When a (110) slab of tungsten ruthenium cobalt silicide (WRu$_3$CoSi$_5$) (P4mm, tetragonal) (4.1 Å film) is calculated with HSE06, the calculated band gap E$_g$ is 0.00 eV. When a (101) slab of Zr-Fe-Rh compound Zr$_5$Fe$_4$Rh (P4/mmm, tetragonal) (12.4 Å film) is calculated with HSE06, the calculated band gap E$_g$ is 0.00 eV. We ran HSE06 on a (100) slab of rubidium nickel hydride (Rb$_2$NiH$_4$) (I4/mmm, tetragonal) (5.9 Å film) and found that its calculated band gap E$_g$ is 3.11 eV. When a (100) slab of manganese iron boride (MnFe$_2$B) (I$\bar{4}$, tetragonal) (8.3 Å film) is calculated with r²SCAN, the calculated band gap E$_g$ is 0.00 eV. When a (010) slab of rubidium titanium fluoride (Rb$_2$TiF$_5$) (Immm, orthorhombic) (12.6 Å film) is calculated with optB88-vdW, the calculated band gap E$_g$ is 0.00 eV. When a (010) slab of Ti-Mo compound TiMo (Pmmn, orthorhombic) (4.4 Å film) is calculated with HSE06, the calculated band gap E$_g$ is 0.00 eV. We ran HISS on a (10$\bar{1}$0) slab of manganese iron arsenide (MnFeAs) (P$\bar{6}$2m, hexagonal) (21.4 Å film) and found that its calculated band gap E$_g$ is 0.00 eV. We ran rVV10 on Sc2Se2Te (Cm) and found that its calculated band gap E$_g$ is 0.42 eV.